We ran hybrid DFT (HSE06) on Pb3Sn2CdTe6 (space group C2/m) (at 1.5 GPa) and found that its cell parameter a is 19.50 Å, its unit cell dimension b is 4.471 Å, its lattice parameter c is 8.944 Å, its ρ$_{calc}$ is 7.618 g/cc, its nearest-neighbor distance averaged over all atoms is 3.112 Å and its shortest Cd nearest-neighbour distance is 3.042 Å.

When C5H5NTe3 (space group P-1) (-1.2% biaxial strain in the (001) plane) is calculated with r2SCAN+D3(BJ), the cell parameter a is 4.412 Å, the unit cell dimension b is 7.122 Å, the lattice parameter c is 13.64 Å, the ρ$_{calc}$ is 3.739 g/cc, the nearest-neighbor distance averaged over all atoms is 1.398 Å and the shortest C nearest-neighbour distance is 1.086 Å.

We ran HSE06+D3 on α-tungsten hexachloride and found that its cell parameter a is 6.320 Å, its lattice parameter c is 17.20 Å, its ρ$_{calc}$ is 3.320 g/cc, its nearest-neighbor distance averaged over all atoms is 2.280 Å, its shortest Cl nearest-neighbour distance is 2.280 Å and its maximum distance from Cl to its first-shell neighbors is 2.280 Å. In experiments on WCl6 (R-3), a = 6.088, c = 16.68 Å (α) and the density is 3.52 g/cm³ (rhombohedral, 298 K).

We ran HSE06+D3 on hafnium trisulfide (HfS$_3$) (space group Cmcm, orthorhombic) (+1% biaxial strain in the (010) plane) and found that its cell parameter a is 5.126 Å, its unit cell dimension b is 18.38 Å, its lattice parameter c is 3.614 Å, its ρ$_{calc}$ is 5.360 g/cc, its nearest-neighbor distance averaged over all atoms is 2.316 Å and its shortest S nearest-neighbour distance is 2.058 Å. Experiment gives unstrained HfS3 (P21/m) a density of 5.7 g/cm³.

We ran DFT (r2SCAN) on ordered W$_{0.75}$Mo$_{0.25}$O$_3$ (space group Pmm2, orthorhombic) and found that its cell parameter a is 5.311 Å, its unit cell dimension b is 10.62 Å, its lattice parameter c is 3.979 Å, its ρ$_{calc}$ is 6.208 g/cc, its nearest-neighbor distance averaged over all atoms is 1.820 Å and its shortest W nearest-neighbour distance is 1.754 Å.

When Zn$_2$PbCs$_2$S$_4$ (space group C2/m, monoclinic) is calculated with DFT (r2SCAN), the cell parameter a is 15.95 Å, the unit cell dimension b is 4.097 Å, the lattice parameter c is 8.166 Å, the ρ$_{calc}$ is 4.843 g/cc, the nearest-neighbor distance averaged over all atoms is 2.660 Å and the conventional unit cell angle β is 109.9 deg.

When Fe$_6$PtCo (space group P$\bar{6}$m2, hexagonal) is calculated with DFT (r2SCAN) (remark: not the ground state), the cell parameter a is 5.121 Å, the lattice parameter c is 4.424 Å, the ρ$_{calc}$ is 9.735 g/cc and the nearest-neighbor distance averaged over all atoms is 2.537 Å.

We ran DFT (r2SCAN) on GaB$_4$N$_3$P$_2$ (space group R3m, rhombohedral) and found that its cell parameter a is 2.980 Å, its lattice parameter c is 36.41 Å, its ρ$_{calc}$ is 3.858 g/cc and its nearest-neighbor distance averaged over all atoms is 1.724 Å.

When NbRb$_3$Se$_3$Te (space group R3m, rhombohedral) is calculated with hybrid DFT (HSE06), the cell parameter a is 11.40 Å, the lattice parameter c is 8.225 Å, the ρ$_{calc}$ is 3.844 g/cc and the nearest-neighbor distance averaged over all atoms is 2.831 Å.

We ran DFT (r2SCAN) on ordered Zr$_{0.5}$Ti$_{0.5}$O$_2$ (space group P2/c, monoclinic) (-1% biaxial strain in the (010) plane) and found that its cell parameter a is 4.858 Å, its unit cell dimension b is 5.250 Å, its lattice parameter c is 5.002 Å, its ρ$_{calc}$ is 5.331 g/cc, its nearest-neighbor distance averaged over all atoms is 1.920 Å and its shortest O nearest-neighbour distance is 1.846 Å. Experimentally, unstrained Zr0.5Ti0.5O2 (orthorhombic, Pbcn) has a density of 5.15 g/cm³ (theoretical density from unit cell).

When Al3B3N4As2 (space group P3m1) (-1% biaxial strain in the (0001) plane) is calculated with r2SCAN+rVV10, the cell parameter a is 2.920 Å, the lattice parameter c is 18.02 Å, the ρ$_{calc}$ is 3.985 g/cc, the nearest-neighbor distance averaged over all atoms is 1.759 Å, the shortest As nearest-neighbour distance is 1.940 Å and the maximum distance from As to its first-shell neighbors is 2.019 Å.

We ran DFT (r2SCAN) on Pt$_3$PdSi$_4$ (space group P$\bar{1}$, triclinic) (-1.5% uniaxial strain along [100]) and found that its cell parameter a is 6.544 Å, its unit cell dimension b is 6.668 Å, its lattice parameter c is 6.987 Å, its ρ$_{calc}$ is 11.19 g/cc, its nearest-neighbor distance averaged over all atoms is 2.418 Å and its shortest Pt nearest-neighbour distance is 2.403 Å.